First-principles data

Task: estimate the OFR2 result for the (010) face of orthorhombic magnesium copper nickel germanide Mg2CuNiGe2 (space group Ibam) (6.2 Å slab).
Answer: density of states within about 0.2 eV of the Fermi level 0.673 states/eV per atom

Task: estimate the HSEsol result for the (010) face of triclinic Pd5Au4Ag2 intermetallic (space group P-1) (4.8 Å slab) (remark: doubtful).
Answer: density of states within about 0.2 eV of the Fermi level 0.390 states/eV per atom

Task: estimate the HSE result for the (11-20) surface of BaRh2In (space group R-3m) (11.5 Å film).
Answer: density of states within about 0.2 eV of the Fermi level 0.379 states/eV per atom

Q: What does DFT-LDA give for HfNb2C3 (space group P-3m1)?
A: The density of states within about 0.2 eV of the Fermi level is 0.287 states/eV per atom.